Calculated properties

We ran PBEsol on KRhSe2 [No. 166] (remark: doubtful) and found that its ⟨ε∞⟩ is 12.66 and its long-wavelength index of refraction (isotropic average) is 3.559.
When Ca5MgTe5S [Cm] (+1.5% biaxial strain in the (100) plane) is calculated with r2SCAN+rVV10 (remark: doubtful), the me* is 0.39 m₀.